Computed values

- m-hafnium oxide, Be dopant on a Hf site, charge -1, spin 1/2, about C1 symmetry, nucleus: Hf with 7 O at 2.03 to 2.24 Å, 2.24 Å from the atom with the most spin: hybrid DFT (HSE06) (remark: this charge is never the stable one; the isotropic part lacks core polarization) isotropic component of the ¹⁷⁷Hf hyperfine tensor -10.6 MHz, dipolar ¹⁷⁷Hf hyperfine coupling constant T (A∥ = a_iso + 2T) -0.70 MHz